CCSD(T)//ωB97X-D3(BJ) (ωB97X-V for some structures) run on the gas-phase oxidative addition Ru(C6H6) + HF → RuH(C6H6)F (remark: the same calculation in ωB97M-V missed its lab check on activation energies; its basis overbinds saddles with such heavy atoms, so the barrier is probably too low) finished: enthalpic barrier at 298 K from infinitely separated reactants along the triplet reaction path = 33.5 kJ/mol
r2SCAN meta-GGA run on ordered Hf0.5Zr0.5O2 (Pc), La(Hf)-Ti(Hf) pair, polar orthorhombic phase, Hf and Zr in alternate (001) planes, charge -1, atom: O with 1 Hf at 2.05 Å, 2 Zr at 2.08 to 2.15 Å and 1 Ti at 2.58 Å, 2.6 Å from the defect finished: O Bader charge q (ground state) = -1.30 e, defect-induced change in the Bader charge on oxygen = 0.04 e